{"compound": "reduced-density amorphous InGaZnO4 (ρ = 5.53 g cm⁻³)", "system": "O atom (bonded to 2 Ga and 1 Zn at 1.82 to 2.03 Å) (the lower in coupling of 2 such), defect-free, quenched sample 8", "method": "r2SCAN with semicore states", "remark": "such values missed their lab check; a learned potential made the glass", "oxygen-17 quadrupolar coupling C_Q [MHz]": 5.10}